Calculated properties

| Formula | Space group | Case | Theory | Remark | Result |
|---|---|---|---|---|---|
| crystalline InGaZnO4 (R3m) at a substitutional Re doping level of 1.4×10²¹/cm³ (In-site fraction 11.1%) | - | non-SOC calculation, crystal with distinct Ga and Zn layers, ordered array of charge-neutral dopants, undoped lattice constants from r2SCAN | TASK on r2SCAN geometries | the same calculation in HSE06 missed its lab check | calculated Δ(EC − EV) of the pristine host with the same density n of jellium-compensated electrons -0.034 eV; optical bandgap increase of the undoped host with as many excess electrons in a homogeneous neutralizing background 1.244 eV; optical mass of the pristine host at the same free-electron density with compensating jellium 0.473 m0; unscreened free-carrier plasma energy of the undoped crystal with as many electrons and a uniform neutralising background 1.99 eV |
| 4H-CSi | P6_3mc, No. 186 | oxygen–nitrogen complex (O_C–N_C), hexagonal–hexagonal C site pair, spin magnetic moment per defect of 0 μB at charge +3 and 1 μB at charge +2 | HSE06 | the pair isn't bound at some charges; such barriers missed their lab check, and real ones can be far lower | classical activation energy for hole capture at charge +2, from the CC diagram 0.18 eV |
| AlN | - | zinc–carbon complex (Zn_Al–C_N), lowest-energy configuration for each charge state | DD-r2SCAN | the spin is unsure; not checked against measurements | ε(-/0) − Ev 1.94 eV; dε(0/-1)/dP, referenced to the VBM 3 meV/GPa; pressure coefficient of the depth of the (0/-1) charge transition level below the conduction band edge 41 meV/GPa |
| SiC (polytype 3C, space group F-43m, dopant Ti, C-site dopant occupancy 3.12%, concentration 1.5×10²¹ cm⁻³) | - | periodic impurity array (q = 0), undoped r2SCAN latt. params., site sym. 3m, w/o SOC | HSE06 on r2SCAN geometries | not checked against measurements | calculated lowest in-gap impurity band centre, E − E_VBM 1.14 eV; calculated minimum energy of the lowest impurity band in the band gap, measured from the valence band maximum 1.08 eV; calculated top of the lowest impurity band in the band gap, measured from the valence band maximum 1.32 eV; occupancy of the lowest in-gap impurity band 100 %; percentage of the lowest impurity band in the gap residing on Ti 44 %; Ti-neighbor share of the lowest in-gap impurity band 23 % |
| reaction cyclo[CH2CH2CHCHCH2CHCHCH]* → cyclo[CH2CHCHCH2CHCHCHCH]* + H* on Al/Cu-terminated θ-CuAl2(101) | - | - | RPBE//rev-vdW-DF2 | - | barrier height from the adsorbed reactant to the transition state 1.17 eV |
| α-quartz SiO2 | P3221 | N on O's site next to S on O's site, charge 0, spin 1/2, about C1 symmetry, nucleus: O with 2 Si at 1.60 to 1.61 Å, 5.37 Å from the atom with the most spin | r2SCAN on HSE06 geometries | - | ¹⁷O CQ -5.13 MHz; net unpaired spin inside the atomic Voronoi polyhedron 0.011 electrons |
| one lead atom on an unsupported 1H-phase MoSe2 monolayer with one selenium vacancy on the upper side | - | - | r2SCAN+rVV10 | this method missed its lab check | relative energy of the deepest site (zero: adatom on pristine sheet) -2.38 eV; energy relative to an adatom on the pristine sheet at the transition state for passing through 4.18 eV |
| C-type O3Y2 | - | germanium–calcium complex (Ge_Y–Ca_Y), lowest-energy configuration for each charge state | DD-r2SCAN | the supercell may bias an open shell's anisotropy; not checked against measurements | lowest eigenvalue of the elastic dipole tensor in charge state +1, with the Fermi level at the VBM (positive for lattice expansion) -8.2 eV; intermediate principal value of the elastic dipole tensor (positive = expansive) for charge state +1, Fermi level at the VBM -7.3 eV; largest principal value of the elastic dipole tensor in charge state +1 with the Fermi level at the VBM (positive for lattice expansion) -3.6 eV |
| Ti(OH)3–NHTi(OH)3 in an aqueous environment | - | prior to attack on the bond marked by the dash | B3LYP-D4/C-PCM | - | Ti–N(leaving group) distance 2.113 Å |
| α-Al2O3 | - | molybdenum on the aluminum site (Mo_Al), charge +2, spin 1/2, about C1 symmetry, nucleus: Al with 6 O at 1.80 to 2.06 Å, 2.89 Å from the atom with the most spin | DD-PBE0 on HSE06 geometries | - | ²⁷Al quadrupolar coupling constant -3.34 MHz; net unpaired spin inside the atomic Voronoi polyhedron 0.004 electrons |
| Ga-Zn-O in the amorphous phase (Ga:Zn at. ratio 1:1) | - | O atom (bonded to 2 Ga and 1 Zn at 1.84 to 1.94 Å), defect-free quenched configuration #7 | r2SCAN | such values missed their lab check; a learned potential made the glass | C_Q(¹⁷O) 4.09 MHz; asymmetry parameter η of the electric field gradient tensor 0.76 |
| gaseous Zr(SH) | - | name: (sulfanyl)zirconium | B2GP-PLYP-D3(BJ)//ωB97X-D3(BJ) | not checked against measurements; a ground state's spin is unsure; the neutral has a lower form; this method's vertical and adiabatic electronic energies are in an impossible order, so at least one is poor | adiabatic electron affinity (rearranged anion) 2.76 eV |
| free-standing slab model of the anatase (I41/amd) TiO2 (101) surface containing 6 cation layers | - | 2×1 cell with bare faces: 2 Sc substituted for Ti, 1 V_O, 39 Å² cell, dopant layer = 2nd cation layer from the surface | PBEsol on r2SCAN+rVV10 geometries | not checked against measurements | solution energy (taking up bixbyite Sc2O3 and giving off rutile TiO2) 0.921 eV per Sc; change in vacuum-level discontinuity on dopant incorporation (surface near the dopants minus remote surface) -0.46 eV |
| polar orthorhombic (Pca21) ZrO2 with La on 6.25% of the cation sites and compensating vacancies on 1.56% of the O sites | - | in-plane lattice fixed to the polar phase's (111) plane at -3% biaxial strain, most stable orientation of this phase, one Zr30La2O63 special quasirandom structure | r2SCAN | not checked against measurements | shortest axis of the pseudocubic unit cell 5.079 Å; intermediate pseudocubic lattice parameter 5.121 Å; max(apc, bpc, cpc) 5.254 Å |
| bare (001) surface of monoclinic HfO2 | - | O atom (bonded to Ru) of intact adsorbed RuO4, surface concentration Γ = 0.95 nm⁻² | PBEsol ΔSCF on r2SCAN+rVV10 geometries | its lab check passed, but had no case like this; the surface is metastable, as it has a lower form; a bond of the surface opens; less sure, as electrons probably drifted into a level that the hole pulls down | binding energy Eb of the oxygen 1s level with respect to the vacuum level of the surface without adsorbates (calibrated to one measured line) 537.80 eV; XPS chemical shift of O 1s from the substrate component 1.62 eV |
| thermal ALD cycle NiCl2 → purge → AlI3 → purge → H2 → purge for Ni2Al3 on the Al-terminated (10-11) surface of Ni2Al3 | - | doses: 10 Pa for 2 s then 100 Pa for 10 s then 100 Pa for 10 s, with 5 s purges | a mean-field microkinetic model on RPBE//rev-vdW-DF2 (worse than guessing on published processes) | this model missed its lab check; growth may be false or begin too cold, as the functionals may put it too far downhill; growth from the precursor alone may be false; no growth of Ni2Al3 | net Al atom uptake per ALD cycle at 200 °C 0.00 atoms/nm²; net Ni atom uptake per ALD cycle at 200 °C 0.00 atoms/nm²; net Al atom uptake per ALD cycle at 300 °C 0.00 atoms/nm²; net Ni atom uptake per ALD cycle at 300 °C 0.00 atoms/nm²; net Al atom uptake per ALD cycle at 400 °C 0.026 atoms/nm²; net Ni atom uptake per ALD cycle at 400 °C 0.099 atoms/nm² |
| amorphous Ga-Zn oxide (Ga:Zn = 5:1) | - | Ga atom (bonded to 5 O; 2.89 Å from the defect) at an O vacancy with one H 2.9 Å away (charge -1; as H on metal; the missing O was bonded to 3 Ga; the metals nearest to the vacant site are Ga at 1.6 Å, Ga at 1.6 Å, Ga at 2.1 Å, Ga at 3.4 Å and Ga at 3.4 Å) | LAK on r2SCAN geometries | such values missed their lab check; a learned potential made the glass; metals trap two of the electrons | ⁷¹Ga NMR quadrupolar coupling parameter C_Q -18.4 MHz |
| clean InN (11-20) | - | reaction AlCl3(g) → AlCl2* + Cl* (dissociative adsorption; AlCl2 goes to the In atom and Cl to the N atom) at two bonded surface atoms (bare In and bare N), 1.40 nm² slab cell | transition-state theory on rev-vdW-DF2//r2SCAN+rVV10 | r2SCAN+rVV10 missed its lab check on barriers; a lower path may exist | log10 of the rate constant in s⁻¹ from the adsorbed state at 400 °C -7.5; log10 of the rate constant in s⁻¹ from the adsorbed state at 550 °C -3.5; log10 of the rate constant in s⁻¹ from the adsorbed state at 700 °C -0.7 |
| cubic Al | Fm-3m, No. 225 | randomly placed Nb atoms on Al sites, 5.8 defects per 100 lattice sites | r2SCAN on PBEsol geometries | - | rough proportion of the projected density of states (PDOS) at the Fermi energy due to aluminum 58 %; rough proportion of the projected density of states (PDOS) at the Fermi energy due to niobium 42 % |
| subsurface interstitial Si under the Al-terminated γ-TiAl(110) surface | - | indices of the four-atom cell, 1.5 Si atoms/nm², most stable site up to 2.15 Å deep | r2SCAN+rVV10 on rescaled rev-vdW-DF2 geometries | the same calculation in rev-vdW-DF2 missed its lab check on pure metals; the slab may have a lower magnetic state; a whole plane shifted sideways, so it may depend on the slab's size; metastable, as a structure with a displaced host atom lies over 1 eV lower; reference state: metastable, as a structure with a displaced host atom lies lower | energy with respect to surface-adsorbed Si 2.11 eV |
| polar Pca2₁ phase of ZrO2 with 6.25 cat.% La and 6.25 cat.% Ta | - | (001)-oriented film at +2% biaxial strain, single Zr28La2Ta2O64 special quasirandom structure, lowest unconstrained polarization-switching path found for 32 formula units | HSE06 on r2SCAN+rVV10 geometries | - | calculated Eg (at the transition state) 5.5 eV |
| copper thermal ALD on Cu(111), metal precursor [CuCl]3, second reactant O2, third reactant H2 | - | doses: 10 Pa for 2 s then 100 Pa for 10 s then 100 Pa for 10 s, with 5 s purges | a mean-field microkinetic model on r2SCAN+rVV10//rev-vdW-DF2 (worse than guessing on published processes) | this model missed its lab check; growth may be false or begin too cold, as the functionals may put it too far downhill; saturation is unsure, as dense layers rebuild the surface; self-limited growth | net Cu atom uptake per ALD cycle at 200 °C 0.76 atoms/nm²; net Cu atom uptake per ALD cycle at 300 °C 3.8 atoms/nm²; net Cu atom uptake per ALD cycle at 400 °C 7.5 atoms/nm² |
| m-Hf0.5Zr0.5O2 (001) slab in vacuum (P21/c, 6 cation layers) | - | Hf and Zr planes in alternation, 2×1 cell, bare slab, 2 Sm substituted for Hf and 1 O vacancy per 53 Å² cell, dopants in the surface cation layer of the pre-doping lower-vacuum-level face | one-shot HSE06 on r2SCAN+rVV10 orbitals and geometries | not checked against measurements; the k-mesh can miss a band edge; 4f levels left out | IP (face with the higher vacuum level prior to doping) 8.85 eV; IP (face with the lower vacuum level prior to doping) 6.93 eV; EA at the face with the higher vacuum level prior to doping 3.85 eV; EA on the side with the lower vacuum level before dopant incorporation 1.93 eV; calculated Eg (counting any surface states) 5.0 eV |
| beta-N4Si3 | - | arsenic on the nitrogen site (As_N), 6h N site, q = -2, As off-site, no free-carrier scattering, 1×10²⁰ cm⁻³ | HSE06 (partly with r2SCAN force constants) + T-matrix and Boltzmann transport | the same calculation in r2SCAN missed its lab check on dopants that give free carriers; the defect's scattering is probably a little low; this method makes the pure crystal's conductivity far too high | mean phonon-defect scattering rate τ⁻¹ at a frequency of 2 THz 2.3 ns⁻¹; mean phonon-defect scattering rate τ⁻¹ at a frequency of 3 THz 110 ns⁻¹; mean phonon-defect scattering rate τ⁻¹ at a frequency of 4 THz 100 ns⁻¹; mean phonon-defect scattering rate τ⁻¹ at a frequency of 6 THz 210 ns⁻¹; mean phonon-defect scattering rate τ⁻¹ at a frequency of 8 THz 210 ns⁻¹; mean phonon-defect scattering rate τ⁻¹ at a frequency of 12 THz 230 ns⁻¹ |